Computed values

Y6Au5Ga [Immm] by DFT (r2SCAN) → DOS at the Fermi level 0.51 per eV per atom